| Crystal | Space group | Case | Theory | Result |
|---|---|---|---|---|
| tetragonal Rh5AgP | P4/mmm, no. 123 | - | PBEsol | average DOS within approximately ±0.2 eV of the Fermi level 1.061 states/eV per atom |
| cubic Li2ScRuO6 | Fm-3m, no. 225 | - | LDA (VWN) | average DOS within approximately ±0.2 eV of the Fermi level 0.311 states/eV per atom |
| Y2BiC2 | I4/mmm | - | revTPSS | average DOS within approximately ±0.2 eV of the Fermi level 0.307 states/eV per atom |
| orthorhombic Sc2ZnS | Cmcm, no. 63 | - | r2SCAN | average DOS within approximately ±0.2 eV of the Fermi level 0.560 states/eV per atom |
| hexagonal TaCuSi | P63/mmc, no. 194 | - | PBEsol | average DOS within approximately ±0.2 eV of the Fermi level 0.307 states/eV per atom; polycrystalline shear modulus in the Voigt-Reuss-Hill approximation 100.3 GPa; aggregate Young's modulus Y (VRH) 258.3 GPa; elastic stiffness c11 350.2 GPa; elastic stiffness c12 154.7 GPa; elastic stiffness c13 151.5 GPa |
| Co2Ni2Cu3 | Imm2 | at 16 GPa | HSE06 | average DOS within approximately ±0.2 eV of the Fermi level 0.331 states/eV per atom; spin polarization near E_F -32.76 %; maximum spin magnetic moment on a single atom 2.162 μB |
| Pt5Cu | P-62m | +3.6% shear strain between [0001] and [1-100] | HSEsol | average DOS within approximately ±0.2 eV of the Fermi level 1.162 states/eV per atom; energy difference ΔE with respect to the unstrained lattice 2.323 meV/atom; shearing stress (τ) 1.310 GPa |
| trigonal Hf3TaBi2As2 | P3m1, no. 156 | fixed Hf3ZrBi2As2 cell | HSEsol | average DOS within approximately ±0.2 eV of the Fermi level 0.291 states/eV per atom |
| orthorhombic ZrAu3 | Pmmn, no. 59 | (010) in-plane biaxial strain of +3% | HSE06 | average DOS within approximately ±0.2 eV of the Fermi level 0.416 states/eV per atom; energy difference ΔE with respect to the unstrained lattice 20.11 meV/atom; mean in-plane stress σ_∥ (positive = tensile) 5.748 GPa |
| Sr2CuO2Cl2 | I4/mmm | - | r2SCAN | average DOS within approximately ±0.2 eV of the Fermi level 0.119 states/eV per atom |
| tetragonal NbV5C4 | P4/m, no. 83 | - | AM05 | average DOS within approximately ±0.2 eV of the Fermi level 0.540 states/eV per atom |
| trigonal Mo2RhS2Se4 | P3m1, no. 156 | - | HSE06 | average DOS within approximately ±0.2 eV of the Fermi level 0.187 states/eV per atom |
| cubic InZrCu4 | F-43m, no. 216 | - | AM05 | average DOS within approximately ±0.2 eV of the Fermi level 0.651 states/eV per atom |
| C40 vanadium disilicide | P6222, no. 180 | - | MVS | average DOS within approximately ±0.2 eV of the Fermi level 0.498 states/eV per atom |
| cubic Nb6GaSn | Pm-3, no. 200 | fixed Nb6AlGa cell | PBEsol | average DOS within approximately ±0.2 eV of the Fermi level 1.414 states/eV per atom |
| VNi | R-3m | - | r2SCAN+rVV10 | average DOS within approximately ±0.2 eV of the Fermi level 0.988 states/eV per atom; mean Fermi speed 3.763 10⁵ m/s; total energy with respect to the CsCl structure type 68.07 meV/atom |